DFT results

## monoclinic HfZr$_{2}$VTe$_{8}$ in C2/m
rev-vdW-DF2 results
DOS near E$_{F}$ (about ±0.4 eV): 0.474 states/eV per atom
near-E$_{F}$ spin polarization: 38.94 %
max. atomic spin moment m$_{s}$: 1.518 Bohr magnetons

## tetragonal Sr$_{2}$RuPt$_{3}$Si$_{4}$ in P$\bar{4}$m2
PBEsol results
DOS near E$_{F}$ (about ±0.2 eV): 0.391 states/eV per atom
G$_{VRH}$: 61.87 GPa
Young's modulus (Voigt–Reuss–Hill average): 160.7 GPa
second-order elastic constant C$_{11}$: 214.3 GPa
second-order elastic constant C$_{12}$: 101.5 GPa
second-order elastic constant C$_{13}$: 96.60 GPa

## rhombohedral PbGe$_{3}$ in R3m
PET-OMAD-S (machine-learned potential) results
G$_{VRH}$: 21.25 GPa
Young's modulus (Voigt–Reuss–Hill average): 55.63 GPa
second-order elastic constant C$_{11}$: 78.34 GPa
second-order elastic constant C$_{12}$: 33.18 GPa
second-order elastic constant C$_{13}$: 30.97 GPa
second-order elastic constant C$_{33}$: 90.28 GPa

## trigonal Sc$_{2}$H$_{2}$ClBr$_{3}$ in P3m1
sX-LDA results
calculated lowest direct band-gap energy E$_{dir}$: 3.666 eV